Computed values

Task: estimate the PBEsol ΔSCF on r2SCAN+rVV10 geometries result for a surface Ru atom (bonded to 6 Al and 4 Ru, and to O and C of the adsorbate; 0.1 Å above the adsorbate-free surface's top heavy atom; one of 2 alike) beside reacted Mo(CO)6 (split into C5MoO5 (on Al and Ru) and CO (on Al and Ru)) on clean (110) surface of RuAl (coverage 1.00 per nm²) (remark: its lab check passed, but had no case like this; other products may be lower).
Answer: core-level Ru 3d5/2 binding-energy shift (relative to the substrate's own line) 0.22 eV